DFT results

| Formula | Symmetry | System | Method | Remark | Result |
|---|---|---|---|---|---|
| alpha-Al<sub>2</sub>O<sub>3</sub> | R-3c | vacancy–gallium complex (V<sub>Al</sub>–Ga<sub>Al</sub>), charge -1, spin 1, about C1 symmetry, nucleus: Ga with 6 O at 1.81 to 2.19 Å, part of the defect, 6.56 Å from the atom with the most spin | r2SCAN on HSE06 geometries | - | ⁶⁹Ga quadrupolar coupling constant C<sub>Q</sub> -17.2 MHz; net spin within the atom's Voronoi cell 0.000 electrons |
| monolayer WS<sub>2</sub> capped with amorphous HfO<sub>2</sub> | - | O atom (bonded to 3 Hf at 2.02 to 2.20 Å; 2.2 Å from the defect's centre; 4.1 Å into the amorphous HfO2 from the interface) at an O vacancy (charge +2; 3.2 Å into the amorphous HfO2 from the interface) in a stack | r2SCAN ΔSCF on HSE06+D3(BJ) geometries | atoms' shifts narrowly missed their lab check; one small model of the interface | core-level shift (CLS) of O 1s from its mean binding energy inside the pristine (defect-free) amorphous HfO<sub>2</sub> 0.81 eV |
| aqueous conversion of [Ce(C3H2O4)3(H2O)2]³⁻ (distorted square antiprismatic, doublet, ligand bound by 6 carboxyl O) to [Ce(C3H2O4)3(H2O)]³⁻ (capped trigonal prismatic, doublet, ligand bound by 6 carboxyl O) | - | balanced by liquid water; ligand, in any protonation state: malonate | LC-ωPBE-D3(BJ)/SMD//B3LYP-D4 with no outer waters | not checked against measurements | change in standard Gibbs free energy at 25 °C -4.3 kJ/mol |
| a shorted capacitor of polar (Pca21) ZrO2 (001) between W(110) electrodes | - | 8 cation planes thick, bcc W strained to fit the film, abrupt single-domain model, polarization counted from cubic fluorite, with 1/2 O added and 1/2 H added for each outermost cation at its top interface | PBEsol on r2SCAN+rVV10 geometries | not checked against measurements; such voltages were far off in lab checks, mostly with the wrong sign | built-in potential at zero displacement field (top minus bottom electron barrier) -0.30 V |